{"compound": "gas-phase abstraction by OH from Zr(N(CH3)2)4, giving Zr(CH3NCH2)(N(CH3)2)3 + H2O", "method": "ωB97M-V//ωB97X-D3(BJ)", "remark": "this method missed its lab check on transition metals' reaction enthalpies", "H(products) − H(reactants) at 298 K [kJ/mol]": -124.7, "reaction free energy ΔG at 100 °C and 1 bar [kJ/mol]": -127.7, "reaction free energy ΔG at 200 °C and 1 bar [kJ/mol]": -129.2, "reaction free energy ΔG at 300 °C and 1 bar [kJ/mol]": -130.8, "reaction free energy ΔG at 400 °C and 1 bar [kJ/mol]": -132.5}
{"compound": "the gas-phase oxidative addition Rh(C2H4)2(acac) + GeH4 → RhH(C2H4)2(GeH3)(acac)", "system": "acac: acetylacetonate", "method": "PBE0-D3(BJ)//ωB97X-D3(BJ)", "remark": "the same calculation in ωB97M-V missed its lab check on transition metals' reaction enthalpies; a species has a lower, rearranged form", "H(products) − H(reactants) at 298 K [kJ/mol]": 1.9}
{"compound": "exchange reaction TiH3I(g) + BH3(g) → TiH4(g) + BH2I(g)", "method": "PW6B95-D3(BJ)//ωB97X-D3(BJ)", "remark": "not checked against measurements", "H(products) − H(reactants) at 298 K [kJ/mol]": 123.8}
{"compound": "the gas-phase oxygen transfer Cu(acac) + N2O → CuO(acac) + N2", "system": "acac: acetylacetonate", "method": "ωB97M-V//ωB97X-D3(BJ)", "remark": "this method missed its lab check on transition metals' reaction enthalpies", "H(products) − H(reactants) at 298 K [kJ/mol]": -59.0, "reaction free energy ΔG at 100 °C and 1 bar [kJ/mol]": -62.9, "reaction free energy ΔG at 200 °C and 1 bar [kJ/mol]": -63.7, "reaction free energy ΔG at 300 °C and 1 bar [kJ/mol]": -64.7, "reaction free energy ΔG at 400 °C and 1 bar [kJ/mol]": -65.6}
{"compound": "gas-phase ligand exchange SiH3N(CH3)2 + SiH(CH3)3 → SiH4 + Si(CH3)3(N(CH3)2)", "method": "CCSD(T)//ωB97X-D3(BJ)", "remark": "not checked against measurements", "H(products) − H(reactants) at 298 K [kJ/mol]": -13.7}
{"compound": "the gas-phase protolysis Cu(iPr-amd) + (CH3)2NNH2 → Cu(CH3N(CH3)NH) + HiPr-amd", "system": "HiPr-amd: N,N'-diisopropylacetamidine, iPr-amd: N,N'-diisopropylacetamidinate", "method": "PW6B95-D3(BJ)//ωB97X-D3(BJ)", "remark": "the same calculation in ωB97M-V missed its lab check on transition metals' reaction enthalpies", "H(products) − H(reactants) at 298 K [kJ/mol]": 37.2}
{"compound": "gas-phase reaction MoCp2 + SiF(OH)(OSiH3)2 → MoH(OSiF(OSiH3)2)Cp2", "system": "second reactant: a molecular model of a silanol beside a fluoride; surface modeled: silica", "method": "PBE0-D3(BJ)//ωB97X-D3(BJ)", "remark": "not checked against measurements", "H(products) − H(reactants) at 298 K [kJ/mol]": -125.3}
{"compound": "the gas-phase protolysis BBr2I + HI → BBrI2 + HBr", "method": "ωB97M-V//ωB97X-D3(BJ)", "H(products) − H(reactants) at 298 K [kJ/mol]": 16.8, "reaction free energy ΔG at 100 °C and 1 bar [kJ/mol]": 16.9, "reaction free energy ΔG at 200 °C and 1 bar [kJ/mol]": 17.1, "reaction free energy ΔG at 300 °C and 1 bar [kJ/mol]": 17.2, "reaction free energy ΔG at 400 °C and 1 bar [kJ/mol]": 17.4}
{"compound": "exchange reaction CuI(g) + SiH2Cl2(g) → CuH(g) + SiHCl2I(g)", "method": "PBE0-D3(BJ)//ωB97X-D3(BJ)", "remark": "not checked against measurements", "H(products) − H(reactants) at 298 K [kJ/mol]": 84.6}
{"compound": "reaction of gaseous SiH(N(CH3)2)3 with SiH2Cl2 to give SiCl(N(CH3)2)3 and SiH3Cl", "method": "r2SCAN-D4//ωB97X-D3(BJ)", "remark": "not checked against measurements", "H(products) − H(reactants) at 298 K [kJ/mol]": -24.5}
{"compound": "homogeneous gas-phase protolytic reaction between RuH2(PF3)4 and HCl producing RuHCl(PF3)4 and H2", "method": "r2SCAN-D4//ωB97X-D3(BJ)", "remark": "the same calculation in ωB97M-V missed its lab check on transition metals' reaction enthalpies", "H(products) − H(reactants) at 298 K [kJ/mol]": -18.3}
{"compound": "gas-phase CH3CH2I activation by RhCl3 through oxidative addition to yield Rh(C2H5)Cl3I", "method": "r2SCAN-D4//ωB97X-D3(BJ)", "remark": "the same calculation in ωB97M-V missed its lab check on transition metals' reaction enthalpies; a ground state's spin is unsure; a species has a lower, rearranged form", "H(products) − H(reactants) at 298 K [kJ/mol]": -84.9}
{"compound": "homogeneous gas-phase protolytic reaction between Sn(CH3O)(CH3)3 and CH3OH producing Sn(CH3O)2(CH3)2 and CH4", "method": "r2SCAN-D4//ωB97X-D3(BJ)", "H(products) − H(reactants) at 298 K [kJ/mol]": -62.1}
{"compound": "protonolysis reaction RhF6 + HN(CH3)2 → Rh(N(CH3)2)F5 + HF in the gas phase", "method": "r2SCAN-D4//ωB97X-D3(BJ)", "remark": "the same calculation in ωB97M-V missed its lab check on transition metals' reaction enthalpies; spin-contaminated", "H(products) − H(reactants) at 298 K [kJ/mol]": -216.0}
{"compound": "gas-phase protolysis Ni(CH2CHCH2)Cp + CH3CH2OH → Ni(CH2CHCH2)(CH3CH2O) + CpH", "method": "ωB97M-V//ωB97X-D3(BJ)", "remark": "this method missed its lab check on transition metals' reaction enthalpies", "H(products) − H(reactants) at 298 K [kJ/mol]": 131.9, "reaction free energy ΔG at 100 °C and 1 bar [kJ/mol]": 126.5, "reaction free energy ΔG at 200 °C and 1 bar [kJ/mol]": 125.7, "reaction free energy ΔG at 300 °C and 1 bar [kJ/mol]": 125.1, "reaction free energy ΔG at 400 °C and 1 bar [kJ/mol]": 124.6}
{"compound": "homogeneous gas-phase protolytic reaction between W(CH3)6 and HI producing W(CH3)5I and CH4", "method": "r2SCAN-D4//ωB97X-D3(BJ)", "remark": "the same calculation in ωB97M-V missed its lab check on transition metals' reaction enthalpies", "H(products) − H(reactants) at 298 K [kJ/mol]": -143.8}
{"compound": "homogeneous gas-phase protolytic reaction between TaBr5 and H2O2 producing Ta(OOH)Br4 and HBr", "method": "PBE0-D3(BJ)//ωB97X-D3(BJ)", "remark": "the same calculation in ωB97M-V missed its lab check on transition metals' reaction enthalpies", "H(products) − H(reactants) at 298 K [kJ/mol]": -14.2}
{"compound": "gas-phase oxidative addition Rh(EtCp) + CH4 → RhH(EtCp)(CH3)", "method": "PW6B95-D3(BJ)//ωB97X-D3(BJ)", "remark": "the same calculation in ωB97M-V missed its lab check on transition metals' reaction enthalpies", "H(products) − H(reactants) at 298 K [kJ/mol]": -51.9}
{"compound": "the gas-phase protolysis WOF4 + CH3CH2OH → WO(CH3CH2O)F3 + HF", "method": "r2SCAN-D4//ωB97X-D3(BJ)", "remark": "the same calculation in ωB97M-V missed its lab check on transition metals' reaction enthalpies", "H(products) − H(reactants) at 298 K [kJ/mol]": 0.8}
{"compound": "gas-phase N2H4 activation by IrH(PF3)3 through oxidative addition to yield IrH(NH2)2(PF3)3", "method": "ωB97M-V//ωB97X-D3(BJ)", "remark": "this method missed its lab check on transition metals' reaction enthalpies; a species has a lower, rearranged form; strong spin-orbit coupling is left out; a species is a high-lying triplet, not what would really form", "H(products) − H(reactants) at 298 K [kJ/mol]": 99.3, "reaction free energy ΔG at 100 °C and 1 bar [kJ/mol]": 149.9, "reaction free energy ΔG at 200 °C and 1 bar [kJ/mol]": 164.4, "reaction free energy ΔG at 300 °C and 1 bar [kJ/mol]": 178.7, "reaction free energy ΔG at 400 °C and 1 bar [kJ/mol]": 192.8}
{"compound": "the gas-phase protolysis HfCl4 + PH3 → Hf(PH2)Cl3 + HCl", "method": "CCSD(T)//ωB97X-D3(BJ)", "remark": "the same calculation in ωB97M-V missed its lab check on transition metals' reaction enthalpies", "H(products) − H(reactants) at 298 K [kJ/mol]": 143.6}
{"compound": "exchange reaction GeH2Cl2(g) + SiH4(g) → GeH3Cl(g) + SiH3Cl(g)", "method": "r2SCAN-D4//ωB97X-D3(BJ)", "remark": "not checked against measurements", "H(products) − H(reactants) at 298 K [kJ/mol]": -16.2}
{"compound": "gas-phase reaction Mo(N(CH3)2)4 + cyclo[NHSiH2NHSiH2] → Mo(cyclo[NSiH2NHSiH2])(N(CH3)2)3 + HN(CH3)2", "system": "second reactant: a molecular model of a silazane ring of two Si; surface modeled: silicon nitride", "method": "PBE0-D3(BJ)//ωB97X-D3(BJ)", "remark": "not checked against measurements; a structure keeps a stray imaginary mode", "H(products) − H(reactants) at 298 K [kJ/mol]": -3.7}
{"compound": "gas-phase oxidative addition Ru(chd)(CO)2 + HBr → RuH(chd)Br(CO)2", "system": "chd: 1,3-cyclohexadiene", "method": "r2SCAN-D4//ωB97X-D3(BJ)", "remark": "the same calculation in ωB97M-V missed its lab check on transition metals' reaction enthalpies; the path may end in a higher isomer of the product", "H(products) − H(reactants) at 298 K [kJ/mol]": -122.5}